DFT results

Task: estimate the r2SCAN+rVV10 result for a Ti atom (in Cl3Ti; bonded to 3 Cl, and to 2 Ge and 2 Si of the surface) of reacted TiCl4 (split into Cl3Ti (on Ge and Si) and Cl (on Si)) on uncovered (100) face of Si₀.₅Ge₀.₅, reconstructed into asymmetric dimers with primitive (2×2) periodicity (areal coverage of 0.82 per square nanometer) (remark: one random arrangement of the alloy; other products may be lower).
Answer: perpendicular height above the outermost heavy atom of the adsorbate-free substrate 1.2 Å

Task: estimate the r2SCAN+rVV10 result for an N atom (in a molecule with no bond to the surface; bonded to 2 C and Ta; N-C 1.45 to 1.46 Å, N-Ta 1.98 Å) of intact adsorbed Ta(NMe2)5 on NH₂- and NH-covered beta-phase Si₃N₄(0001) (6.0 and 6.0 per nm², respectively) (areal coverage of 0.67 per square nanometer).
Answer: perpendicular height above the outermost heavy atom of the adsorbate-free substrate 3.1 Å

Task: estimate the r2SCAN+rVV10 result for a Cl atom (bonded to Nb; Cl-Nb 2.33 Å) of intact adsorbed NbCl5 on monoclinic HfO₂(1̄11) hydroxylated to 2.3 bridged and 2.3 terminal OH groups/nm² (areal coverage of 0.76 per square nanometer) (remark: a bond of the surface opens).
Answer: perpendicular height above the outermost heavy atom of the adsorbate-free substrate 3.4 Å

Q: What does r2SCAN+rVV10 give for a C atom (bonded to O and 2 C, and to Ir of the surface; C-O 1.40 Å, C-C 1.44 to 1.50 Å, C-surface Ir 2.19 Å) of intact adsorbed Ir(acac)3 on bare (111)-oriented iridium surface (areal coverage of 0.63 per square nanometer)?
A: The perpendicular height above the outermost heavy atom of the adsorbate-free substrate is 2.2 Å.

Q: What does r2SCAN+rVV10 give for an O atom (in C5MoO5; bonded to C; O-C 1.16 Å; one of 3 alike) of reacted Mo(CO)6 (split into C5MoO5 (on Pt) and CO (on Pt)) on bare Pt(111) (coverage 0.94 per nm²) (remark: other products may be lower)?
A: The perpendicular height above the outermost heavy atom of the adsorbate-free substrate is 3.1 Å.

Q: What does r2SCAN+rVV10 give for an F atom (bonded to Si of the surface; F-surface Si 1.57 Å; one of 2 alike) of reacted ClF3 (split into Cl (on Si), 2 × F (on Si) and Cl2FSi (with Cl2Si from the slab, with no bond to the surface)) on Cl–Si(111) (one Si–Cl bond per top-layer atom) (areal coverage of 0.87 per square nanometer) (remark: other products may be lower)?
A: The perpendicular height above the outermost heavy atom of the adsorbate-free substrate is 2.1 Å.

Q: What does r2SCAN+rVV10 give for a Cl atom (in Cl3Si; bonded to Si; Cl-Si 2.03 Å; one of 2 alike) of the adsorbed product of the step Si2Cl6 → SiCl3* + SiCl3* (SiCl3 = trichlorosilyl) on clean MgO(100) surface (areal coverage of 0.71 per square nanometer) (remark: the product may have lower forms)?
A: The perpendicular height above the outermost heavy atom of the adsorbate-free substrate is 3.1 Å.